DFT (r2SCAN) gives orthorhombic Mn2Ni intermetallic [#62] a density of 7.21 g/cm³, an energy above competing phases of 42 meV/atom, a cohesive energy of 3.86 eV/atom and a states at Fermi level of 0.38 per eV per atom.
r2SCAN+rVV10 predicts that tetragonal cadmium beryllium telluride (Cd4BeTe5) [#82] has a density of 5.74 g/cm³, an energy above competing phases of 11 meV/atom and a cohesive energy of 2.65 eV/atom.
r2SCAN+rVV10 predicts that tetragonal AgInGeS4 [#82] has a density of 4.40 g/cm³, an energy above competing phases of -5 meV/atom and a cohesive energy of 3.67 eV/atom.
DFT (r2SCAN) predicts that RhCu7 [Fm-3m] has a density of 9.62 g/cm³, an energy above competing phases of 2 meV/atom, a cohesive energy of 4.09 eV/atom and a states at Fermi level of 0.46 per eV per atom.
DFT (r2SCAN) gives orthorhombic copper palladium sulfide (CuPdS2) [#53] a density of 5.30 g/cm³, an energy above competing phases of 35 meV/atom, a cohesive energy of 3.82 eV/atom and a states at Fermi level of 0.29 per eV per atom.
r2SCAN+rVV10 predicts that orthorhombic strontium aluminum selenide (SrAl2Se4) [#66] has a density of 4.09 g/cm³, an energy above competing phases of -74 meV/atom and a cohesive energy of 4.36 eV/atom.
DFT (r2SCAN) predicts that orthorhombic gadolinium zirconium oxide (Gd2ZrO5) [#63] has a density of 6.23 g/cm³, an energy above competing phases of 54 meV/atom and a cohesive energy of 7.20 eV/atom.
r2SCAN+rVV10 gives tetragonal yttrium silver telluride (YAgTe2) [#113] a density of 6.39 g/cm³, an energy above competing phases of 2 meV/atom and a cohesive energy of 4.20 eV/atom. When YAgTe2 (P-421m) is measured, the density is 6.45 g/cm³ (tetragonal, AgGdTe2 type, X-ray).
DFT (r2SCAN) gives Nb2Pd [I4/mmm] a density of 9.39 g/cm³, an energy above competing phases of 234 meV/atom, a cohesive energy of 5.67 eV/atom and a states at Fermi level of 1.358 per eV per atom.
r2SCAN+rVV10 gives monoclinic yttrium bismuth oxide (Y2Bi2O) [#12] a density of 7.97 g/cm³, an energy above competing phases of 94 meV/atom, a cohesive energy of 5.18 eV/atom and a states at Fermi level of 0.22 per eV per atom.
r2SCAN+rVV10 gives rhombohedral HgGa4Sb4Te [#160] a density of 6.15 g/cm³, an energy above competing phases of 15 meV/atom and a cohesive energy of 2.85 eV/atom.
r2SCAN+rVV10 gives GeAsSe [Pnna] a density of 4.88 g/cm³, an energy above competing phases of -23 meV/atom and a cohesive energy of 3.48 eV/atom. As measured, it has a density of 5.03 g/cm³ (X-ray density, X-ray diffraction).